Simulation summary

beta-Si3N4, arsenic incorporated on the nitrogen sublattice, 6h N site, -2 charge state, off-site relaxed As, carrier–phonon scattering neglected, defect density 1×10²⁰ /cm³, isotropic average
functional: PBEsol (partly with r²SCAN force constants) + T-matrix and Boltzmann transport
remark: the same calculation in r2SCAN missed its lab check on dopants that give free carriers; the defect's scattering is probably a little low; may not be converged in the phonon mesh; this method makes the pure crystal's conductivity far too high
additional thermal resistivity at room temperature: 13 m K/kW